Calculated properties

MgZn2S2Te (space group P3m1), neutral Mg vacancy defect, 54-atom cell by GGA-PBEsol (remark: doubtful) => net spin moment of the cell 0.326 μB, largest spin moment on one atom 0.022 μB
Ca3MnN3 (space group Cmcm), neutral Mn vacancy defect, 56-atom cell by GGA-PBEsol (remark: doubtful: the moment doesn't fit the electron count, so bands are partly filled on this k-mesh) => net spin moment of the cell 2.182 μB, largest spin moment on one atom 1.184 μB
Mn2CoAl (space group F-43m), Pb atom occupying an Al lattice site, 1 in 8 by GGA-PBEsol (remark: doubtful) => net spin moment of the cell 17 μB, largest spin moment on one atom 2.563 μB
LiSc2NbO6 (space group R3), neutral Nb vacancy, 40-atom cell by GGA-PBEsol => net spin moment of the cell 5 μB, largest spin moment on one atom 0.643 μB
ZrSSe (space group P3m1), neutral S vacancy defect (site 4 of 4), 36-atom cell by DFT-LDA (remark: doubtful: the moment doesn't fit the electron count, so bands are partly filled on this k-mesh) => net spin moment of the cell 0.870 μB, largest spin moment on one atom 0.138 μB
Sr2ZrMnO6 (space group Fm-3m), F atom occupying an O lattice site, 1 in 24 by r²SCAN+rVV10 (remark: not the ground state; doubtful: the cell isn't fully relaxed) => net spin moment of the cell 13 μB, largest spin moment on one atom 3.380 μB
SnSb2Te4 (space group R-3m), Mo atom occupying a Sb lattice site, 1 in 8 by r²SCAN+rVV10 => net spin moment of the cell 3 μB, largest spin moment on one atom 2.369 μB
BaLaNiBiO6 (space group Cm), Mo atom occupying a Bi lattice site, 1 in 4 by r²SCAN+rVV10 => net spin moment of the cell 7.074 μB, largest spin moment on one atom 1.603 μB
MnHfF6 (space group Fm-3m), neutral Mn-on-Hf antisite defect, 32-atom cell by r²SCAN+rVV10 => net spin moment of the cell 23 μB, largest spin moment on one atom 4.444 μB
FrICl2 (space group R-3m), Se atom occupying an I lattice site, 1 in 8 by PBEsol+SOC => net spin moment of the cell 1 μB, largest spin moment on one atom 0.435 μB, largest orbital moment on one atom, in size 0.379 μB
MgPdCuO4 (space group Imma), Zn atom occupying a Cu lattice site, 1 in 4 by r²SCAN+D3(BJ) => net spin moment of the cell 3 μB, largest spin moment on one atom 0.683 μB
YHBrI (space group R3m), neutral H vacancy, 28-atom cell by r²SCAN+D3(BJ) => net spin moment of the cell 0.999 μB, largest spin moment on one atom 0.168 μB
LiSrCuF6 (space group P312), neutral He interstitial, 27-atom cell by r²SCAN => net spin moment of the cell 6 μB, largest spin moment on one atom 1.240 μB
ZnHfN2 (space group I-42d), neutral N vacancy defect, 32-atom cell by BEEF-vdW => net spin moment of the cell 0.999 μB, largest spin moment on one atom 0.129 μB
K2TiWN4 (space group I-4), neutral N vacancy, 40-atom cell by r²SCAN+D3(BJ)-ATM => net spin moment of the cell 1 μB, largest spin moment on one atom 0.160 μB
Al4NP2As (space group Cm), neutral P vacancy defect (site 2 of 2), 32-atom cell by GGA-PBEsol (remark: doubtful: the moment doesn't fit the electron count, so bands are partly filled on this k-mesh) => net spin moment of the cell 0.779 μB, largest spin moment on one atom 0.070 μB
CoC4N2H8O4 (space group C2/m), neutral H interstitial, 38-atom cell by r²SCAN+D3(BJ) => net spin moment of the cell 5 μB, largest spin moment on one atom 2.569 μB
KPO2F2 (space group Pnma), neutral P vacancy, 24-atom cell by r²SCAN+D3(BJ) => net spin moment of the cell 3 μB, largest spin moment on one atom 0.685 μB
GaAl6P7 (space group R3), neutral Al vacancy defect (site 2 of 2), 28-atom cell by vdW-DF2 => net spin moment of the cell 3 μB, largest spin moment on one atom 0.267 μB
Y7CoI12 (space group R-3), neutral I vacancy defect (site 1 of 2), 40-atom cell by HSE => net spin moment of the cell 1 μB
CdGeTeO6 (space group P312), N atom occupying an O lattice site, 1 in 18 by PBEsol+D3(BJ) => net spin moment of the cell 1 μB, largest spin moment on one atom 0.307 μB
Zr3TiS8, neutral S vacancy defect (next to 3 Zr) in a sheet, 36-atom cell by GGA-PBEsol (remark: doubtful: the moment doesn't fit the electron count, so bands are partly filled on this k-mesh) => net spin moment of the cell 0.521 μB, largest spin moment on one atom 0.050 μB
KTaO3 (space group Cmmm), neutral Ta vacancy defect, 40-atom cell by DFT-LDA => net spin moment of the cell 1.002 μB, largest spin moment on one atom 0.332 μB
ilmenite NiTiO3, Bi atom occupying a Ti lattice site, 25% Bi by GGA-PBEsol (remark: not the ground state) => net spin moment of the cell 7 μB, largest spin moment on one atom 1.507 μB
TeO3 (space group R-3c), Lu substituting for Te, 25% Lu by GGA-PBEsol => net spin moment of the cell 3 μB, largest spin moment on one atom 0.446 μB
SiC (space group P3m1), Ir substituting for Si (site 5 of 5), 1 in 20 by DFT-LDA (remark: doubtful) => net spin moment of the cell 0.160 μB, largest spin moment on one atom 0.058 μB
KLuO2 (space group P63/mmc), neutral Lu vacancy defect, 32-atom cell by DFT-LDA (remark: doubtful: the moment doesn't fit the electron count, so bands are partly filled on this k-mesh) => net spin moment of the cell 2.881 μB, largest spin moment on one atom 0.337 μB
Hf2TiGeO8 (space group Pmmm), neutral O vacancy defect (next to 1 Hf and 2 Ti), 36-atom cell by r²SCAN (remark: doubtful: the moment doesn't fit the electron count, so bands are partly filled on this k-mesh) => net spin moment of the cell 0.778 μB, largest spin moment on one atom 0.436 μB
SrAl2Ge2O8 (space group P-3), N substituting for O (2-fold site), 1 in 24 by r²SCAN => net spin moment of the cell 1 μB, largest spin moment on one atom 0.659 μB
CaSeO3 (space group P21/c), H substituting for O (site 2 of 3), 1 in 24 by r²SCAN+rVV10 => net spin moment of the cell 1 μB, largest spin moment on one atom 0.237 μB
Ir5Rh2Co7 (space group P3m1), Pt substituting for Co (site 6 of 7), 14.3% Pt by DFT-LDA (remark: doubtful) => net spin moment of the cell 0.001 μB
Fr3MnO4 (space group Imm2), Cl atom occupying an O lattice site (6-fold site), 1 in 16 by N12 => net spin moment of the cell 9 μB, largest spin moment on one atom 2.379 μB